DFT-PBEsol predicts that Zn₃Cd₂Te₅ [I4̄m2, #119] (keeping the Mg₂Zn₃Te₅ lattice) has a frequency of the lowest Γ-point optical mode (negative values denote imaginary frequencies) of 31.47 cm-1.

DFT-PBEsol predicts that IrMn₂B₂ [Cmmm, #65] (remark: without LO-TO splitting) has a highest phonon wavenumber at q = 0 (without LO–TO splitting) of 793 cm-1.

DFT (LDA) gives AuAg₃Pd₄ [R3̄m, #166] a DOS near EF (about ±0.4 eV) of 0.612 states/eV per atom.

r2SCAN+D4 predicts that Ca₂SF₂ [P3̄m1, #164] ([0001]–[11̄00] shear strain: +4.5%) (remark: without LO-TO splitting) has a highest phonon wavenumber at q = 0 (without LO–TO splitting) of 338 cm-1.

Measurements on Ga0.6In0.4Sb (alloy, F-43m) find a band gap of 0.4 eV (polycrystal, 300 K, electrical and optical). DFT-HSE06 predicts that Ga₃In₂Sb₅ [I4̄m2, #119] has a calculated electronic band gap of 0.43 eV.

DFT-HSE06 gives InCuBa₂ [Fm3̄m, #225] (remark: without LO-TO splitting) a highest phonon wavenumber at q = 0 (without LO–TO splitting) of 91 cm-1.

TM gives Rh₄TiMg₃ [P4/mmm, #123] a DOS near EF (about ±0.2 eV) of 0.383 states/eV per atom.

DFT-HSE06 predicts that In₃P₂As [Imm2, #44] has a calculated electronic band gap of 1.01 eV.

LDA+SOC gives CsAlSe2 [Ama2] (remark: doubtful: it includes the strain energy of another functional's geometry) a formation energy from the elements of -1.14 eV per atom.

DFT-PBEsol gives Nb₂Ta₂CN [P3m1, #156] (-2% biaxial strain parallel to (0001)) a frequency of the lowest Γ-point optical mode (negative values denote imaginary frequencies) of 75.34 cm-1.

DFT-r2SCAN gives RuCu2 [Immm] a formation energy from the elements of 0.31 eV per atom.

PET-MAD-S 1.6+D3(BJ) (machine-learned potential) gives SrCaSi [F4̄3m, #216] a GH of 23.73 GPa, a modulus of elasticity (Hill average) of 58.59 GPa, an elastic tensor component C11 of 85.06 GPa, an elastic tensor component C12 of 12.68 GPa, an elastic tensor component C44 of 17.77 GPa and a Hill-averaged Poisson ratio of 0.235.